Ba2Pd6PtSb (#12) / r2SCAN / mean Bader atomic volume of barium 26.3 Å³ / mean Bader atomic volume of palladium 21.2 Å³ / mean Bader atomic volume of platinum 25.1 Å³ / mean Bader atomic volume of antimony 23.3 Å³
K2LiNaTe2 (#72) / r2SCAN+rVV10 / Te-site Vzz 3.28 ×10²¹ V/m² / Te quadrupolar asymmetry parameter ηQ 0.24